Calculated properties

- Hg6TeSSe4 [Cm]: WC (remark: doubtful: it includes the strain energy of another functional's geometry) energy of mixing from Hg3SSe2 and Hg3TeSe2 in the Cmc21 structure 4.508 meV/atom